Simulation summary

crystal  symmetry  system  theory  remark  defect formation energy [eV]
GeSi3  P3m1  neutral Ge vacancy, 36-atom cell, Ge-rich  PET-OMat-S (machine-learned potential)  -  3.4
Hf₃SSe₅  P3m1, trigonal  v_S (q = 0), 63-atom simulation cell, with respect to the elemental phases  r2SCAN+rVV10  doubtful: it includes the strain energy of another functional's geometry  4.5
zinc sulfide ZnS  R3m, rhombohedral  v_S (q = 0) (site 4 of 4), Zn-rich limit, 32-atom supercell  vdW-DF2  doubtful: it includes the strain energy of another functional's geometry  1.0
ScCd3  P63/mmc  neutral Cd vacancy, 24-atom cell, Cd-rich  DFT-LDA  doubtful: it includes the strain energy of another functional's geometry  1.6
MoSe₂Te₂W  P3m1, trigonal  Te_Se (q = 0) (site 1 of 4), 48-atom simulation cell, with respect to the elemental phases  r2SCAN+rVV10  -  0.7
GeN₄Si₂  Pm, monoclinic  Si_Ge (q = 0) (site 2 of 2), 28-atom simulation cell, with respect to the elemental phases  PBEsol+D3  doubtful: it includes the strain energy of another functional's geometry  -2.7
niobium vanadium nitride NbVN₂  Pmm2, orthorhombic  Va_N (q = 0) (next to 2 Nb and 4 V), 32-atom simulation cell, with respect to the elemental phases  r2SCAN meta-GGA  doubtful: it includes the strain energy of another functional's geometry  4.1
beta-N₄Si₃  P6₃/m, hexagonal  v_Si (q = 0), Si-rich limit, 28-atom supercell  PET-OMat-S (machine-learned potential)  -  11.2
SnGa4Se7  Pc  neutral Se vacancy (site 6 of 7), 24-atom cell, from the pure elements  SCAN  doubtful: it includes the strain energy of another functional's geometry  2.2
Ge₂PbSi  R3m, rhombohedral  v_Ge (q = 0) (next to 3 Pb and 1 Si), 28-atom simulation cell, with respect to the elemental phases  PET-OMAD-S (machine-learned potential)  -  0.2
Mg2SiO4  Pbam  neutral Si vacancy, 28-atom cell, from the pure elements  MACE-MPA-0+D3(BJ) (machine-learned potential)  -  13.5
GaAlO3  Cm  neutral Ga vacancy (6-fold site), 30-atom cell, from the pure elements  MACE-MPA-0 (machine-learned potential)  -  9.5
Pb₅S₄Se  C2/m, monoclinic  S_Pb (q = 0) (next to 4 S and 2 Se), 30-atom simulation cell, with respect to the elemental phases  DFT (PBE)  doubtful  2.3
scandium gallium aluminum oxide Sc₂GaAlO₆  R3, rhombohedral  Alᵢ (q = 0), 40-atom simulation cell, with respect to the elemental phases  DFT (PBE)  doubtful: it includes the strain energy of another functional's geometry  4.4
Al₇AsP₆  Cm, monoclinic  v_Al (q = 0) (site 4 of 7), 42-atom simulation cell, with respect to the elemental phases  DFT-LDA  doubtful: it includes the strain energy of another functional's geometry  5.0
In4AlP5  Cm  neutral P vacancy (site 1 of 5), 30-atom cell, from the pure elements  r2SCAN meta-GGA  -  2.8
Al₂AsGa₂P₃  Amm2, orthorhombic  P_As (q = 0), 32-atom simulation cell, with respect to the elemental phases  rSCAN  doubtful: it includes the strain energy of another functional's geometry  -0.3
Ge₃N₈Si₃  Cc, monoclinic  v_Si (q = 0) (site 1 of 3), 28-atom simulation cell, with respect to the elemental phases  DFT (PBE)  -  11.2
CdS₆Sb₂Ti  R3, rhombohedral  v_Sb (q = 0) (site 1 of 2), 30-atom simulation cell, with respect to the elemental phases  DFT-LDA  doubtful: it includes the strain energy of another functional's geometry  2.8
TiTaC2  R-3m  neutral Ti vacancy, 28-atom cell, from the pure elements  DFT (PBEsol)  -  6.8
La₂O₉SiTi₂  C2/m, monoclinic  v_O (q = 0) (site 1 of 7), 28-atom simulation cell, with respect to the elemental phases  DFT (PBEsol)  doubtful  5.6
SnGe4SiN8  C2/m  neutral N vacancy (next to 3 Ge and 1 Si), 28-atom cell, from the pure elements  DFT (PBEsol)  -  2.7
Pb3SSe2  Immm  neutral S interstitial, 30-atom cell, from the pure elements  DFT (PBE)  -  1.1
InGa6As2Sb5  R3m  neutral As interstitial, 42-atom cell, from the pure elements  PET-MAD-S 1.6 (machine-learned potential)  -  2.2